Calculations on a Cl atom (in ClCrO2; bonded to Cr) of the adsorbed product of the step O-H* + CrO2Cl2 → O-CrO2Cl* + HCl on (101)-oriented α-cristobalite SiO2 with a single-silanol surface concentration of 4.9 × 10¹⁴ cm⁻² (coverage 0.61 × 10¹⁴ cm⁻²) with r2SCAN+rVV10 (remark: the product may have lower forms) yield a bond distance R(Cl–Cr) of 2.11 angstrom and a height h above the top non-H atom of the adsorbate-free slab of 2.6 angstrom.